Crystal, Space group, System, Theory, Remark, Result
ThCr2Si2-type SrCo2Si2, #139, +1% biaxial strain parallel to (001), WC, -, average DOS within approximately ±0.2 eV of the Fermi level 0.557 states/eV per atom
LiY2Ag, #123, -, DFT (LDA), -, atomic volume 22.8 Å³/atom
Ti3TaC, #221, -, DFT-r2SCAN, -, atomic volume 15.0 Å³/atom
AgCa2GaTe4, #121, -, DFT-HSE06, -, electron band mass 0.22 mₑ
O, Cmcm, at 3 GPa, HSE06+D3, -, atomic volume 10.6 Å³/atom
Pb3HgSe4, #123, -, DFT (LDA), doubtful: it includes the strain energy of another functional's geometry, formation enthalpy -0.37 eV atom⁻¹
CoGa2Al6, #189, -, SevenNet-0 (machine-learned potential), doubtful: it relaxed to a cell whose proportions differ from the given one's by over 8%, softest optical mode frequency at q = 0 (negative if unstable) 57.46 cm⁻¹
KRb3Pt2H4, #115, -, DFT-r2SCAN, -, unit-cell parameter a 5.703 Å; unit-cell edge length c 8.012 Å; D_calc 4.396 g/cm³; mean distance to the closest neighbouring atom 2.143 Å; shortest H–neighbor distance in the first coordination shell 1.657 Å; longest H bond length in the first coordination shell 1.657 Å
Cs2Na2MgZnO4, #5, -, DFT-r2SCAN, -, D_calc 4.656 g/cm³; mean distance to the closest neighbouring atom 2.266 Å; unit-cell parameter a 6.540 Å; lattice parameter b 10.42 Å; unit-cell edge length c 5.564 Å; cell angle beta (conventional cell) 118.9 degrees
Hg4SnGe3S4, P3m1, -, DFT-PBEsol, -, softest optical mode frequency at q = 0 (negative if unstable) 35.13 cm⁻¹
KInO2, #194, -, DFT-PBEsol, -, softest optical mode frequency at q = 0 (negative if unstable) 53.01 cm⁻¹; mean κ_lat (T = 300 K) 8.943 W/(m K); phonon thermal conductivity perpendicular to the c-axis at 300 K 10.91 W/(m K); mean κ_lat of the monoisotopic crystal at T = 300 K 9.006 W/(m K); average high-frequency dielectric constant 3.930; directionally averaged long-wavelength refractive index 1.982
CdZnGe2Bi4, #82, -, DFT-r2SCAN, without LO-TO splitting, ω_max(Γ) 187 cm⁻¹